First-principles data

| Formula | Symmetry | System | Functional | Result |
|---|---|---|---|---|
| Ir2CoAl4 | R-3m | - | DFT (r2SCAN) | cell parameter a 4.161 Å; length of lattice vector c 19.98 Å; density 9.168 g/cc; mean distance to the closest neighbouring atom 2.503 Å |
| Al5PBi2Sb2 | R3m | +1.6% biaxial strain in the (0001) plane | DFT (r2SCAN) | cell parameter a 4.389 Å; length of lattice vector c 52.61 Å; density 4.696 g/cc; mean distance to the closest neighbouring atom 2.618 Å; shortest center-to-vertex distance in the Bi coordination polyhedron 2.714 Å; distance from bismuth to the furthest atom in its first coordination sphere 2.744 Å |
| SrAgO2 | P4/mmm | - | DFT (PBEsol) | cell parameter a 4.167 Å; length of lattice vector c 3.342 Å; density 6.510 g/cc; mean distance to the closest neighbouring atom 2.230 Å |
| ordered Mg0.5Hg0.5S | Cm | - | hybrid DFT (HSE06) | cell parameter a 13.59 Å; unit-cell edge length b 4.113 Å; length of lattice vector c 7.045 Å; density 4.954 g/cc; mean distance to the closest neighbouring atom 2.478 Å; lattice parameter β (conventional cell) 100.3 ° |
| SrAg2AlGe | C2 | - | DFT (r2SCAN) | cell parameter a 6.118 Å; unit-cell edge length b 11.60 Å; length of lattice vector c 4.219 Å; density 6.167 g/cc; mean distance to the closest neighbouring atom 2.760 Å; average distance d_avg from Al to the 8 nearest atoms 2.875 Å |
| BaSr2CaPd | P4/mmm | - | DFT (r2SCAN) | cell parameter a 6.115 Å; length of lattice vector c 5.866 Å; density 3.475 g/cc; mean distance to the closest neighbouring atom 3.244 Å |
| ordered Rb0.5Li0.5Br | Immm | at 6 GPa | DFT (r2SCAN) | cell parameter a 3.974 Å; unit-cell edge length b 6.894 Å; length of lattice vector c 14.87 Å; density 4.113 g/cc; mean distance to the closest neighbouring atom 2.584 Å; shortest center-to-vertex distance in the Br coordination polyhedron 2.361 Å |
| Nb5Cr | Cmmm | -1.2% biaxial strain in the (010) plane | DFT (r2SCAN) | cell parameter a 4.653 Å; unit-cell edge length b 13.59 Å; length of lattice vector c 3.201 Å; density 8.476 g/cc; mean distance to the closest neighbouring atom 2.710 Å; shortest center-to-vertex distance in the Cr coordination polyhedron 2.658 Å |
| ScHf4Ti | Amm2 | -2.4% biaxial strain in the (100) plane | DFT (r2SCAN) | cell parameter a 5.052 Å; unit-cell edge length b 9.295 Å; length of lattice vector c 5.369 Å; density 10.63 g/cc; mean distance to the closest neighbouring atom 3.049 Å; shortest center-to-vertex distance in the Hf coordination polyhedron 3.030 Å |
| Sn2PbGeSe2Te2 | Pm | +1.6% biaxial strain in the (001) plane | r²SCAN+rVV10 | cell parameter a 4.748 Å; unit-cell edge length b 4.315 Å; length of lattice vector c 11.71 Å; density 6.441 g/cc; mean distance to the closest neighbouring atom 2.762 Å; shortest center-to-vertex distance in the Te coordination polyhedron 2.719 Å |
| ordered Ba0.5Sr0.5Te | P4/mmm | - | DFT (r2SCAN) | cell parameter a 4.881 Å; length of lattice vector c 6.901 Å; density 4.850 g/cc; mean distance to the closest neighbouring atom 3.450 Å; closest interatomic contact involving strontium 3.450 Å |
| Co2Ni3Cu | P4/mmm | - | DFT (r2SCAN) | cell parameter a 2.462 Å; length of lattice vector c 10.60 Å; density 9.239 g/cc; mean distance to the closest neighbouring atom 2.448 Å; average distance d_avg from Ni to the 12 nearest atoms 2.474 Å |
| MgRh2PtB | P4/mmm | - | DFT (r2SCAN) | cell parameter a 4.094 Å; length of lattice vector c 4.109 Å; density 10.52 g/cc; mean distance to the closest neighbouring atom 2.218 Å |
| CdHg3ZnSe5 | Imm2 | at 8 GPa | DFT (r2SCAN) | cell parameter a 4.100 Å; unit-cell edge length b 4.100 Å; length of lattice vector c 29.61 Å; density 7.835 g/cc; mean distance to the closest neighbouring atom 2.510 Å; shortest center-to-vertex distance in the Cd coordination polyhedron 2.548 Å |
| Au2ZnGeTe4 | I-4 | - | DFT (r2SCAN) | cell parameter a 6.247 Å; length of lattice vector c 12.26 Å; density 7.235 g/cc; mean distance to the closest neighbouring atom 2.670 Å |
| NbRuIrCo | Pmmm | at 3 GPa | DFT (r2SCAN) | cell parameter a 3.751 Å; unit-cell edge length b 3.779 Å; length of lattice vector c 3.841 Å; density 13.57 g/cc; mean distance to the closest neighbouring atom 2.663 Å; shortest center-to-vertex distance in the Ru coordination polyhedron 2.663 Å |